First-principles data

formula, symmetry, theory, result
Y5Mg4Pd, P4/mmm, DFT (r2SCAN), mean Bader basin volume V_Bader of Y 22.0 Å3; mean Bader basin volume V_Bader of Mg 29.7 Å3; mean Bader basin volume V_Bader of Pd 33.8 Å3
CaTiSi2O7, C2, DFT (r2SCAN), principal EFG component V_zz at the Ca site 6.22 ×10²¹ V/m²; EFG asymmetry parameter η at the Ca site 0.57; absolute value of the nuclear quadrupole coupling constant of calcium 6.14 MHz; highest Ca NQR frequency 1.27 MHz; principal EFG component V_zz at the Ti site -3.43 ×10²¹ V/m²; EFG asymmetry parameter η at the Ti site 0.18
Sc3RuSi3, Pnma, DFT (r2SCAN), number of 3d electrons per scandium atom in filled states 1.9; Sc 3d-band center vs. E_F (occupied states) -1.89 eV; number of 4d electrons per ruthenium atom in filled states 7.5; Ru 4d-band center vs. E_F (occupied states) -2.44 eV; number of 3p electrons per silicon atom in filled states 3.1; Si 3p-band center vs. E_F (occupied states) -3.15 eV
ScZn11, I41/amd, DFT (r2SCAN), principal EFG component V_zz at the Sc site -0.29 ×10²¹ V/m²; EFG asymmetry parameter η at the Sc site 0.00; absolute value of the nuclear quadrupole coupling constant of scandium 1.52 MHz; highest Sc NQR frequency 0.326 MHz